{"formula": "low quartz (O2Si)", "case": "substitutional P impurity at the O site, N↑ − N↓ equivalent to 0 μB at q = +5 and 1 μB at q = +4", "xc": "DFT-r2SCAN", "remark": "it has rearranged away from the named sites; an unsure charge correction; such energies were too low in their lab check", "vertical emission energy if radiative (electron capture at charge +5) [eV]": 3.71, "vertical photoionization energy (hole release from charge +5) [eV]": 2.90}
{"formula": "P substituting for Al at the coincidence interface of RuAl(110) with Si-terminated 3C-SiC(111)", "case": "one solute atom per 1.64 nm², matched at 13:20 surface cells, rotated by 16.1°, SiC strained by 0.8% and -1.3%", "xc": "DFT-r2SCAN", "remark": "not checked against measurements; an idealized interface, with no sites tried inside the SiC; the host has moments that may be an artifact", "segregation energy from a substitutional site in bulk RuAl (negative if bound) (most stable site) [eV]": -0.52}
{"formula": "an isolated pair of neutral Rb and Au atoms", "case": "lowest electronic state found, relative to the separate atoms", "xc": "scalar-relativistic LDA", "remark": "not checked against measurements", "interaction energy (0.8 Å apart) [eV]": 640.9, "interaction energy (0.9 Å apart) [eV]": 391.5, "interaction energy (1 Å apart) [eV]": 242.2, "interaction energy (1.1 Å apart) [eV]": 152.3, "interaction energy (1.2 Å apart) [eV]": 97.16, "interaction energy (1.3 Å apart) [eV]": 62.42}
{"formula": "one Cr atom on suspended single-layer 1H-TaS2 with one O substituting for S on the upper side", "case": "adsorbed state for incidence from below", "xc": "rev-vdW-DF2", "remark": "the same calculation in r2SCAN+rVV10 missed its lab check", "height above the sheet's mid-plane [Å]": -2.12}
{"formula": "hydroxylated ZrO2(-111) in the monoclinic phase, with 4.5 bridging OH/nm²", "case": "reaction Ru(tmm)(CO)3 → Ru(tmm)(CO)2* + CO (Ru(tmm)(CO)3 = tricarbonyl(trimethylenemethane)ruthenium) at a full inhibitor layer of butylphosphonic acid (bound by BuPO3H2 + OH* → PC4H10O3* + H2O; 4.5 per nm²), in-plane cell area 1.33 nm², pressure of the gas 10 Pa", "xc": "transition-state theory on rev-vdW-DF2//r2SCAN+rVV10", "remark": "not checked against measurements; a surface atom is drawn up, over an unknown barrier; from a constrained structure, not a true saddle; the reference layer relaxed to a lower form; with estimated vibrations", "log10 of the rate constant of the reaction from the adsorbed state in s⁻¹ (250 °C)": -71.9}
{"formula": "the aqueous equilibrium [Ge(OH)4] + C2H4O3 ⇌ [Ge(C2H2O3)(OH)2(H2O)] + H2O", "case": "ligand, in any protonation state: glycolate", "xc": "r2SCAN-D4/SMD//B3LYP-D4 with 12 explicit outer waters", "remark": "not checked against measurements, and ωB97M-V/SMD's mean absolute error on binding constants is 1.8 log units", "log10 of the equilibrium constant at 25 °C": 4.1}
{"formula": "gas-phase ion-pair formation e⁻ + MgCl(NHMe) → Mg(NHMe)⁺ + Cl⁻ + e⁻", "xc": "B2GP-PLYP-D3(BJ)//ωB97X-D3(BJ)", "remark": "not checked against measurements", "thermochemical threshold energy at 0 K [eV]": 8.28}
{"formula": "bare W(110) surface", "case": "reaction Mo(cht)(CO)3 → Mo(cht)(CO)2* + CO* (Mo(cht)(CO)3 = tricarbonyl(cycloheptatriene)molybdenum) at a full inhibitor layer of bis(dimethylamino)dimethylsilane (bound by SiMe2(NMe2)2 → SiC4H12N* + C2H6N*; 1.3 per nm²), in-plane cell area 1.48 nm², pressure of the gas 10 Pa", "xc": "transition-state theory on optB88-vdW//r2SCAN+rVV10", "remark": "not checked against measurements; a spectator ligand has slipped on or left its metal; from a constrained structure, not a true saddle; the inhibitors move aside, over an unknown barrier; the rate leaves out the wait in a deeper state, so may be far too fast; the top may be a constrained point on the way into the layer; with estimated vibrations", "log10 of the net rate per site in s⁻¹, ignoring competing reactions (150 °C)": -19.6, "log10 of the net rate per site in s⁻¹, ignoring competing reactions (250 °C)": -16.8, "log10 of the net rate per site in s⁻¹, ignoring competing reactions (350 °C)": -14.8}
{"formula": "layered hexagonal AlN with Zr donors on 18.8% of the cation sublattice and compensating metal-site vacancies on 6.25% of it, flat layers imposed", "case": "zero external stress, random alloy modelled by one Al36Zr9N48 SQS", "xc": "r2SCAN+rVV10", "effective coordination number of Al": 4.4, "mean bond length of Al [Å]": 1.949, "effective coordination number of Zr": 4.7, "mean bond length of Zr [Å]": 2.095, "effective coordination number of N": 4.1, "mean bond length of N [Å]": 1.975}
{"formula": "Si-N cleavage reaction in the SiN_x wet etch by aqueous NH3 (model cluster Si(OH)3-N(SiH3)2)", "case": "plus 3 explicit H2O, etchant conc. 1 M, proceeding associatively", "xc": "r2SCAN-D4/SMD//B3LYP-D4", "remark": "this method missed its lab check; ωB97M-V's Si-N barriers are far below those from measured etch rates", "Gibbs energy barrier at 25 °C (largest rise from the reactants or any minimum reached first) [kJ/mol]": 107.4, "log10 of the Eyring rate per bond in s⁻¹ (25 °C, 1 mol/L of etchant)": -6.0}
{"formula": "hcp Ru(11-21) with a flat, clean surface", "case": "primitive in-plane cell", "xc": "LAK + Boltzmann transport", "remark": "the same calculation in r2SCAN missed its lab check", "diffuseness 1 - p of electron scattering (share of drift momentum lost, 0 if specular)": 0.659, "added resistivity times thickness per surface of a thick film (averaged over current directions) [μΩ cm nm]": 5.68, "added resistivity times thickness per surface of a thick film (current along [1-100]) [μΩ cm nm]": 7.31, "added resistivity times thickness per surface of a thick film (current along [11-2-6]) [μΩ cm nm]": 4.05, "diffuseness 1 - p of electron scattering (share of drift momentum lost, 0 if specular) (before relaxation)": 0.641, "added resistivity times thickness per surface of a thick film (if it were fully diffuse) [μΩ cm nm]": 8.62}
{"formula": "wurtzite CdS", "sg": "P63mc", "case": "Ga on Cd's site", "xc": "DFT-HSE06", "remark": "this method missed its lab check", "highest stable charge [e]": 1, "lowest stable charge [e]": 0.00}
{"formula": "low-density amorphous InGaZnO4 (5.24 g/cm³)", "case": "O atom (of a hydroxyl; neighbours In at 2.12 Å (which has 4 O), In at 2.41 Å (6 O), In at 2.58 Å (5 O); H at 1.006 Å; 1.01 Å from the defect) at an O vacancy holding two H (charge +2; as one H on metal and a hydroxyl; the missing O was bonded to 2 Ga and 1 Zn; nearest metals Ga at 1.9 Å, Ga at 1.9 Å, Zn at 2.6 Å, In at 3.6 Å and Ga at 3.8 Å)", "xc": "HSE06 ΔSCF on r2SCAN geometries", "remark": "a learned potential made the glass; without the cell's charged background, about 0.2 eV higher per unit of positive charge", "core-level O 1s binding-energy shift (relative to its element's mean in the defect-free film) [eV]": 1.01}
{"formula": "near-interface V_O at the cation-terminated In0.5Ga0.5As(001)/Al2O3 interface", "case": "0.1 Å into the In0.5Ga0.5As from interface 1, the upper cation-terminated (001) face of In0.5Ga0.5As against Al2O3, total charge 0, reaction: the O vacancy + H2 → 2 H on its cations", "xc": "DFT-HSE06", "remark": "one path at one site in one model; an end point may not be fully relaxed; not checked against measurements", "forward barrier [eV]": 2.02, "reverse barrier [eV]": 0.84, "reaction energy (final less initial state) [eV]": 1.19}
{"formula": "gaseous C6HF5⁻", "case": "doublet, anion of: pentafluorobenzene", "xc": "ωB97X-D3(BJ)", "shortest C-F bond length [Å]": 1.367, "longest C-F bond length [Å]": 1.433, "shortest C-C bond length [Å]": 1.367, "longest C-C bond length [Å]": 1.415, "C-H bond length [Å]": 1.081}
{"formula": "gaseous MgCl", "case": "name: magnesium monochloride", "xc": "binary-encounter-Bethe (BEB) theory on Hartree-Fock orbitals with an ωB97M-V threshold", "remark": "not checked against measurements", "peak total electron-impact ionization cross section [Å²]": 6.81, "electron energy at the peak of the ionization cross section [eV]": 52}